Calculated properties

compound & symmetry & system & method & remark & result \\
\hline
BaNiS$_2$ & No. 129 & (100) slab, 4.4 Å thick layer & PBE & - & density of states within about 0.2 eV of the Fermi level 0.638 states/eV per atom \\
MgAg$_2$Al & No. 225 & (110) slab, 4.6 Å thick layer & PBE & - & density of states within about 0.2 eV of the Fermi level 0.297 states/eV per atom \\
HfZrC$_2$ & No. 123 & (110) slab, 9.4 Å thick layer & PBE & - & density of states within about 0.2 eV of the Fermi level 0.174 states/eV per atom \\
Co4SiGe3 & Cm & (010) surface, 3.6 Å film & r2SCAN & - & density of states within about 0.2 eV of the Fermi level 0.736 states/eV per atom \\
BeCo & No. 221 & (110) slab, 9.2 Å thick layer & PBE & - & density of states within about 0.2 eV of the Fermi level 1.059 states/eV per atom; spin polarisation near the Fermi level -50.97 %; largest spin moment on one atom 0.891 μB \\
InBi & No. 129 & (001) slab, 9.8 Å thick layer & LDA & doubtful & density of states within about 0.2 eV of the Fermi level 0.332 states/eV per atom \\
HfZrCN & No. 160 & (11-20) slab, 8.1 Å thick layer & PBE & - & density of states within about 0.2 eV of the Fermi level 0.255 states/eV per atom \\
hcp Sc & No. 194 & (0001) slab, 20.3 Å thick layer & rSCAN & - & density of states within about 0.2 eV of the Fermi level 2.111 states/eV per atom \\